rev-vdW-DF2//r²SCAN+rVV10 run on amorphous MoO3 with 4.1 OH per nm² (a model of molybdenum's native oxide), carrying the product of Ru(chd)(CO)3 → Ru(chd)(CO)2* + CO, reaction Ru(chd)(CO)2* + H2 → RuH(CO)2(chd·H)*, 1.46 nm² cell (remark: not checked against measurements; its electronic state is in doubt; one patch of a glass that a learned potential made; the precursor's own reaction is doubtful) finished: activation barrier (from the adsorbed state) = 0.66 eV, transition-state energy (relative to the separated reactants) = 0.61 eV
rev-vdW-DF2//r²SCAN+rVV10 run on clean TiN(100) surface, reaction [C7H8N]* + MoCl5 → Cl* + [C7H8N]MoCl4 at a full inhibitor layer of p-toluidine (bound by toluidine → C7H8N* + ½ H2; 5.6 per nm²), 1.78 nm² cell (remark: not checked against measurements; from a constrained structure, not a true saddle; the adsorbed precursor is ionized, so this holds only at about one per cell) finished: activation barrier (from the adsorbed state) = 7.99 eV
HSE06-D3(BJ)//r²SCAN+rVV10 run on (001)-oriented monoclinic HfO2 with an aminated surface of 3.8 NH2 bridges and 3.8 OH bridges per nm², reaction O-H* + MoO2Cl2 → O-MoO2Cl* + HCl, 1.06 nm² cell (remark: r2SCAN+rVV10 missed its lab check on barriers; a lower path may exist; the products lie above the transition state; the saddle may be that of another motion; the slab has a lower form) finished: activation barrier (from the adsorbed state) = 1.34 eV, transition-state energy (relative to the separated reactants) = -0.80 eV
HSE06-D3(BJ)//r²SCAN+rVV10 run on O-MoO2Br*-bearing hydroxylated monoclinic ZrO2(-111) (4.5 bridging OH per nm²), from O-H* + MoO2Br2 → O-MoO2Br* + HBr, reaction MoO2Br* + H2 → MoHOBr(OH)*, 1.33 nm² cell (remark: not checked against measurements) finished: activation barrier (from the adsorbed state) = 1.70 eV, transition-state energy (relative to the separated reactants) = 1.50 eV, reaction energy (from the separated reactants to the adsorbed products) = 0.18 eV
optB88-vdW//r²SCAN+rVV10 run on bare cubic TaN(100), distorted, reaction MoOF4 → MoF4* + O*, 1.54 nm² cell (remark: r2SCAN+rVV10 missed its lab check on barriers; a lower path may exist; a structure isn't fully relaxed; its electronic state is in doubt; the ideal slab's distortion is peculiar to this cell) finished: activation barrier (from the adsorbed state) = 1.24 eV, transition-state energy (relative to the separated reactants) = -4.56 eV
optB88-vdW//r²SCAN+rVV10 run on H-terminated Si(100)-(2×1), one H per surface dimer atom, reaction Si-H* + MoO2(acac)2 → Si-(MoO2(acac)2·H)* (MoO2(acac)2 = bis(acetylacetonato)dioxomolybdenum), 2.36 nm² cell (remark: r2SCAN+rVV10 missed its lab check on barriers; a spin crossing wasn't calculated; the path was followed in a higher electronic state) finished: activation barrier (from the adsorbed state) = 1.02 eV, transition-state energy (relative to the separated reactants) = 0.01 eV
optB88-vdW//r²SCAN+rVV10 run on β-Si3N4(0001) with 6.0 OH and 6.0 NH per nm², carrying the product of O-H* + Ru(EtCp)(NC4H4) → O-Ru(EtCp)* + pyrrole, reaction Ru(EtCp)* + H2 → RuH* + EtCpH, 1.50 nm² cell (remark: not checked against measurements; a spin crossing wasn't calculated; the saddle may be that of another motion; the slab has a lower form) finished: activation barrier (from the adsorbed state) = 4.08 eV, transition-state energy (relative to the separated reactants) = 3.56 eV
rev-vdW-DF2//r²SCAN+rVV10 run on Si0.5Ge0.5(100)-(2×1):H (1 H per dimer atom), reaction MoO2Cl2 → MoO2Cl2* (in which the surface's Ge-Si bond parts), 1.22 nm² cell (remark: r2SCAN+rVV10 missed its lab check on barriers; a spin crossing wasn't calculated; one random arrangement of the alloy) finished: activation barrier (from the adsorbed state) = 0.88 eV, transition-state energy (relative to the separated reactants) = 0.50 eV
r²SCAN+rVV10 run on amorphous SiO2 with 4.1 OH per nm², reaction O-H* + NiCp2 → O-Ni(C5H5)* + CpH (NiCp2 = bis(cyclopentadienyl)nickel), 1.45 nm² cell (remark: this method missed its lab check on barriers; one patch of a glass that a learned potential made; the adsorbed and transition states count from slightly different forms of the surface; the reference surface relaxed to a lower form; the slab has a lower form) finished: activation barrier (from the adsorbed state) = 1.06 eV
optB88-vdW//r²SCAN+rVV10 run on bare W(110), reaction Mo(NMe2)4 → Mo(NMe2)3* + NMe2* (Mo(NMe2)4 = tetrakis(dimethylamido)molybdenum) at a full inhibitor layer of aniline (bound by aniline → C6H6N* + ½ H2; 2.7 per nm²), less one molecule per cell,, 1.48 nm² cell (remark: not checked against measurements; a higher saddle may lie on the way; its electronic state is in doubt) finished: activation barrier (from the adsorbed state) = 1.61 eV
r²SCAN+rVV10 run on amorphous Ta2O5 with 4.7 OH per nm², carrying the product of O-H* + Ru(acac)2(CO)2 → O-Ru(acac)(CO)2* + Hacac, reaction Ru(acac)(CO)2* + H2 → RuH(CO)2* + Hacac, 1.27 nm² cell (remark: not checked against measurements; a lower path may exist; one patch of a glass that a learned potential made; the precursor's own reaction is doubtful; the reference surface relaxed to a lower form; the slab has a lower form) finished: activation barrier (from the adsorbed state) = 1.70 eV, transition-state energy (relative to the separated reactants) = 1.61 eV
optB88-vdW//r²SCAN+rVV10 run on bare Co(0001) surface, reaction Mo(PhEt)2 → Mo(PhEt)* + PhEt* (Mo(PhEt)2 = bis(ethylbenzene)molybdenum), 1.47 nm² cell (remark: r2SCAN+rVV10 missed its lab check on barriers; from a constrained structure, not a true saddle; the adsorbed molecule has a nearly broken bond) finished: activation barrier (from the adsorbed state) = 0.15 eV
HSE06-D3(BJ)//r²SCAN+rVV10 run on amorphous WO3 with 4.1 OH per nm² (a model of tungsten's native oxide), carrying the product of O-H* + Ru(EtCp)(NC4H4) → O-Ru(EtCp)* + pyrrole, reaction Ru(EtCp)* + H2 → RuH(EtCp)* + H* (with that H on an atom that held the fragment), 1.46 nm² cell (remark: not checked against measurements; includes a rearrangement of the surface; one patch of a glass that a learned potential made; the reference surface relaxed to a lower form) finished: activation barrier (from the adsorbed state) = 1.54 eV
optB88-vdW//r²SCAN+rVV10 run on bare Pt(111), reaction C2H3O2* + H2 → AcOH + H* at a full inhibitor layer of acetic acid (bound by AcOH → C2H3O2* + ½ H2; 7.2 per nm²), 1.67 nm² cell (remark: r2SCAN+rVV10 missed its lab check on layers' densities and losses; a bond of the adsorbed molecule is much longer than in the gas) finished: activation barrier (from the adsorbed state) = 0.18 eV
HSE06-D3(BJ)//r²SCAN+rVV10 run on hydroxylated wurtzite ZnO(0001), with 5.6 bridging OH per nm², reaction HfCp(NMe2)3 → Hf(C5H5)(NMe2)2* + NMe2* (HfCp(NMe2)3 = (cyclopentadienyl)tris(dimethylamido)hafnium), 1.08 nm² cell (remark: r2SCAN+rVV10 missed its lab check on barriers; a lower, reacted state exists; includes a rearrangement of the surface; the adsorbed molecule has a nearly broken bond; the polar slab has an unscreened field; the saddle may be that of another motion) finished: activation barrier (from the adsorbed state) = 0.74 eV
RPBE//r²SCAN+rVV10 run on bare C54-TiSi2(001), reaction C2H5O* + H2O → EtOH + OH* at a full inhibitor layer of ethanol (bound by EtOH → C2H5O* + H*; 5.1 per nm²), 1.57 nm² cell (remark: r2SCAN+rVV10 missed its lab check on layers' densities and losses; a barrierless path may exist; the reference surface relaxed to a lower form; the saddle may be that of another motion; the slab has a lower form; the surface rearranged as it relaxed) finished: activation barrier (from the adsorbed state) = 0.32 eV, transition-state energy (relative to the separated reactants) = 0.46 eV
optB88-vdW//r²SCAN+rVV10 run on bare Ru(10-10), reaction Ru(EtCp)2 → C14H17Ru* + H* (by C-H scission; Ru(EtCp)2 = bis(ethylcyclopentadienyl)ruthenium), 0.92 nm² cell (remark: r2SCAN+rVV10 missed its lab check on barriers; crowded by its periodic images; its electronic state is in doubt; r2SCAN+rVV10's magnetism here may be an artefact; the adsorbed molecule has a nearly broken bond) finished: activation barrier (from the adsorbed state) = 0.28 eV
r²SCAN+rVV10 run on O-precovered Mo(110) (θ = 0.5 ML, threefold hollows, 2×1 structure), reaction Ru(EtCp)2 → C14H17Ru* + H* (by C-H scission, with the H going to the surface's O; Ru(EtCp)2 = bis(ethylcyclopentadienyl)ruthenium), 1.12 nm² cell (remark: this method missed its lab check on barriers; crowded by its periodic images) finished: activation barrier (from the adsorbed state) = 0.60 eV, transition-state energy (relative to the separated reactants) = -0.54 eV
r²SCAN+rVV10 run on Cu2O(100) with 5.6 bridging OH per nm² (a model of copper's native oxide), carrying the product of O-H* + Mo(NtBu)2(NMe2)2 → O-Mo(NtBu)2(NMe2)* + HNMe2, reaction Mo(NtBu)2(NMe2)* + H2 → MoH(NtBu)2* + HNMe2, 1.43 nm² cell (remark: not checked against measurements; a higher saddle may lie on the way; an approximate top, which may be no true saddle) finished: activation barrier (from the adsorbed state) = 0.81 eV, transition-state energy (relative to the separated reactants) = 0.71 eV
rev-vdW-DF2//r²SCAN+rVV10 run on amorphous Si2N2O with surface coverages of 1.7 nm⁻² for NH2, 3.4 nm⁻² for OH and 3.4 nm⁻² for NH, reaction Ru(dmbd)(CO)3 → Ru(dmbd)(CO)2* + CO (Ru(dmbd)(CO)3 = tricarbonyl(2,3-dimethylbutadiene)ruthenium), 1.18 nm² cell (remark: r2SCAN+rVV10 missed its lab check on barriers; its edge-sharing tetrahedra may be unusually reactive; one patch of a glass that a learned potential made; the slab has a lower form) finished: activation barrier (from the adsorbed state) = 1.67 eV, transition-state energy (relative to the separated reactants) = 0.97 eV
optB88-vdW//r²SCAN+rVV10 run on 4H-SiC(0001) with each outermost Si atom capped by a single OH, reaction Ru(dmbd)(CO)3 → Ru(dmbd)(CO)2* + CO (Ru(dmbd)(CO)3 = tricarbonyl(2,3-dimethylbutadiene)ruthenium), 0.98 nm² cell (remark: r2SCAN+rVV10 missed its lab check on barriers; from a constrained structure, not a true saddle; on the hexagonally stacked one of this polytype's two terraces) finished: activation barrier (from the adsorbed state) = 1.90 eV, transition-state energy (relative to the separated reactants) = 1.15 eV
r²SCAN+rVV10 run on a-Al2O3 (7.2 OH/nm²), reaction C10H23Si* + H2 → C10H24Si + H* at a full inhibitor layer of (dimethylamino)dimethyl(octyl)silane (bound by SiMe2(nOct)(NMe2) + H* → SiC10H23* + C2H7N; 2.7 per nm²), 1.11 nm² cell (remark: this method missed its lab check on layers' densities and losses; a lower path may exist; crowded by its periodic images; includes a surface proton's move; one patch of a glass that a learned potential made; other bonds change too; the slab has a lower form) finished: activation barrier (from the adsorbed state) = 2.41 eV
optB88-vdW//r²SCAN+rVV10 run on hexagonal La2O3(0001) surface with a hydroxyl density of 10.0 OH/nm², reaction Hf(NMe2)4 → Hf(NMe2)3* + NMe2* (Hf(NMe2)4 = tetrakis(dimethylamido)hafnium), 1.20 nm² cell (remark: r2SCAN+rVV10 missed its lab check on barriers; a lower path may exist; includes a rearrangement of the surface; the slab has a lower form; the surface has many forms, and lower ones may exist) finished: activation barrier (from the adsorbed state) = 1.17 eV
rev-vdW-DF2//r²SCAN+rVV10 run on bare Cu(100) surface, reaction C4H9S* → C4H8 + SH* at a full inhibitor layer of butanethiol (bound by BuSH → C4H9S* + ½ H2; 5.9 per nm²), 1.01 nm² cell (remark: r2SCAN+rVV10 missed its lab check on layers' densities and losses) finished: activation barrier = 1.56 eV, reaction energy (to the adsorbed products) = 1.05 eV, reaction energy (to the separated products) = 1.05 eV, desorption energy of the gaseous product = 0.00 eV